Calculated properties

compound & symmetry & theory & shortest Np–N bond length [Å] & shortest Tc–N bond length [Å] & shortest Na–N bond length [Å] \\
\hline
Na3Np2TcN6 & No. 12 & DFT-r2SCAN & 2.12 & 2.12 & 2.52 \\